Calculated properties

PdRhSn (space group No. 62) was studied in r2SCAN, where its Ep,mid/Ep,max of the three principal plasma energies equals 0.81, its solar-weighted absorptance of a planar surface equals 41 %, its daylight transmittance at a film thickness of 10 nm equals 28 %, its plasmonic FOM (−Re ε/Im ε) at 633 nm equals 0.18, its power reflection coefficient at 633 nm equals 55 % and its absolute reflectance anisotropy between polarizations at 633 nm equals 9 points.

Within G0W0@r2SCAN, In2O9Sc4 (space group No. 2) (gap: G0W0) is found to have a calculated minimum direct G0W0 band gap without excitonic effects of 5.53 eV.